{"formula": "MnGa2", "sg": "P-1", "xc": "r2SCAN meta-GGA", "largest atomic magnetic moment [μB]": 3.50, "volume magnetization μ_0M [T]": 0.00, "magnitude of the spin polarization at the Fermi level [%]": 0.00, "energy gain of the FM state over the most stable alternative spin configuration [meV per magnetic atom]": -178}
{"formula": "Y36TaW5O72", "sg": "P-1", "xc": "r2SCAN meta-GGA", "remark": "the magnetic order is undecided", "magnetization M [μ_B/atom]": 0.01}
{"formula": "Cu2HgSiSe3S", "sg": "Cm", "xc": "HSE06 hybrid DFT", "calculated direct gap E_g^dir [eV]": 1.14, "calculated band gap with SOC [eV]": 1.10, "mass density [g cm⁻³]": 5.91, "decomposition energy (negative if stable) [meV per atom]": 9}
{"formula": "La4N3", "sg": "C2/m", "case": "(201) facet", "xc": "r²SCAN+rVV10", "work function φ [eV]": 2.46}
{"formula": "Pt2Ge5", "sg": "C2/c", "case": "cobalt in an interstitial position", "xc": "r2SCAN meta-GGA", "E_bind (single Co interstitial) [eV]": -0.41, "relaxation volume of one Co interstitial [Å3]": 9.0, "change in total magnetization of the cell upon insertion of one Co atom [μB]": 0.00}
{"formula": "Ba2V2O7", "sg": "P-1", "case": "bismuth on the vanadium site", "xc": "the study of a defect in HSE06 (with r²SCAN's lattice and size correction)", "E_C − E_D (HSE06) [eV]": 3.03, "defect acceptor charge transition level (CTL) relative to E_V from the HSE06 hybrid functional [eV]": 3.20, "HSE06 ionization energy of the deepest defect level, measured from the nearer band edge [eV]": 2.24}
{"formula": "Sc3CuO", "sg": "Cmcm", "case": "(110) surface", "xc": "r2SCAN meta-GGA", "work function φ [eV]": 3.07}
{"formula": "wurtsalt ZnZrN2", "xc": "G0W0@r²SCAN (with r²SCAN's spin-orbit coupling added)", "lowest direct bandgap relative to the fundamental bandgap (one-shot GW with spin-orbit interaction) [eV]": 0.71}
{"formula": "Cd2ZnTe3", "sg": "Imm2", "xc": "r2SCAN meta-GGA", "formation energy per atom [eV atom⁻¹]": -0.56}
{"formula": "FeCo7", "sg": "Im-3m", "xc": "DFT (PBEsol)", "remark": "the magnetic order is undecided", "magnetization M [μ_B/atom]": 1.82}
{"formula": "α-Ga4GeO8", "xc": "the study of doping limits (r²SCAN, against HSE06's band edges)", "n-type doping limit below the conduction band minimum [eV]": 0.38, "Fermi-level limit for hole doping, measured upward from the top of the valence band [eV]": 2.16}
{"formula": "PbZr4S8", "sg": "R-3m", "xc": "r2SCAN meta-GGA", "G [GPa]": 28, "Young's modulus (Y) [GPa]": 69}